{"formula": "Ni2NbHf", "sg": "No. 123", "case": "at p = 3 GPa", "xc": "PET-OMat-S (machine-learned potential)", "remark": "without LO-TO splitting", "top zone-centre optical mode [1/cm]": 204}
{"formula": "CaSrF4", "sg": "R-3m", "xc": "r2SCAN", "remark": "doubtful: it includes the strain energy of another functional's geometry", "heat of formation [eV/atom]": -4.21}
{"formula": "cubic barium titanium oxide", "sg": "No. 221", "case": "+0.8% biaxial strain parallel to (001)", "xc": "PBE", "computed bandgap [eV]": 1.71, "lab value": "unstrained BaTiO3 (Pm-3m): band gap = 3.41 eV (thermal gap from high-temperature equilibrium conductivity (above 600 C), conductivity minimum vs PO2)"}
{"formula": "AlCu2Ag", "sg": "No. 187", "xc": "PBEsol", "bulk resistivity × MFP, c direction [10⁻¹⁶ Ω m²]": 11.75}